Calculated properties

1. YGe3(001) surface (space group Cmcm, No. 63), 3.9 Å thick film: r²SCAN density of states N(E) averaged over approximately EF ± 0.2 eV 0.369 states/eV per atom
2. Ni3Al2Sb2 (space group Cm, No. 8): GGA-PBE ΔHf -0.3 eV atom⁻¹
3. ZnSnBi2 (space group R3m, No. 160), neutral missing Bi atom (v_Bi) (next to 3 Sn and 1 Zn), supercell of 28 atoms: GGA-PBE average displacement of first-nearest-neighbor atoms away from the defect site -0.360 Å, largest displacement of a host atom 0.611 Å
4. ordered In0.2Al0.8Sb(11-20) surface (space group R3m, No. 160), 8.9 Å thick film: r²SCAN (remark: doubtful: it includes the strain energy of another functional's geometry) E_surf 0.6 J/m^2
5. Li4Mg2AuGa (space group R3m, No. 160): WC density of states N(E) averaged over approximately EF ± 0.2 eV 0.315 states/eV per atom
6. ordered Sn0.5Ge0.5O2 (space group I-4m2, No. 119), Bi atom occupying a Sn lattice site (Bi_Sn), 1 out of 5: r²SCAN (remark: doubtful) theoretical widest band gap in the vicinity of the Fermi level 0.824 eV
7. HfTaSe4, Bi atom occupying a Se lattice site (Bi_Se) (next to 2 Hf and 1 Ta) in a sheet, doped with 12.5% bismuth: GGA-PBEsol density of states N(E) averaged over approximately EF ± 0.4 eV 0.406 states/eV per atom
8. ordered InP0.75Sb0.25 (space group I-42m, No. 121): PBE+D3(BJ) B0 58 GPa